DFT results

| compound | space group | functional | result |
|---|---|---|---|
| monoclinic GeSi5C5Sn | Cm | PET-MAD-S 1.6 (machine-learned potential) | Voigt–Reuss–Hill shear modulus 121.0 GPa; VRH-averaged elastic modulus E 294.1 GPa; Poisson's ratio from the Hill-averaged bulk and shear moduli 0.215; empirical-model Hv 18.27 GPa; speed of sound (longitudinal, polycrystalline) 8.809 km s⁻¹; vt (polycrystal) 5.306 km s⁻¹ |
| InAlCO | P63mc | GGA-PBEsol | Voigt–Reuss–Hill shear modulus 88.85 GPa; VRH-averaged elastic modulus E 226.0 GPa; elastic tensor component C11 296.2 GPa; elastic tensor component C12 94.47 GPa; elastic tensor component C13 88.20 GPa |